Simulation summary

Q: What does r2SCAN meta-GGA give for monoclinic Ni<sub>2</sub>Cu<sub>3</sub>Al<sub>3</sub> (C2/m) (+3% (010) biaxial strain)?
A: The DOS near E<sub>F</sub> (about ±0.2 eV) is 0.321 states/eV per atom.